compound  symmetry  functional  result
ScNi2Ge  Fm-3m  isotropic Eliashberg theory in r2SCAN  superconducting temperature by isotropic Eliashberg theory 6.7 K
Hf3Zr2C2  P3m1  PBEsol, from the Fermi surface  mean plasma frequency 2.68 eV